Calculated properties

Compound & System & Functional & Remark & Nuclear quadrupole coupling constant C_Q of ¹⁷O [MHz] \\
\hline
a-InGaZnO$_{4}$ obtained at a quenching rate of 270 K ps⁻¹ & O atom (bonded to 1 Ga and 3 Zn; 3.99 Å from the defect) at an O vacancy holding one H (charge -1; as H on metal; the missing O was bonded to 1 In, 1 Ga and 2 Zn; nearest metals Ga at 1.9 Å, Zn at 2.1 Å, In at 2.3 Å, Ga at 2.4 Å and Zn at 2.5 Å) & HSE06 on r2SCAN geometries & such values missed their lab check; a learned potential made the glass; metals trap two of the electrons, and in HSE06 such forms are almost never as stable as charge +1 & 3.09 \\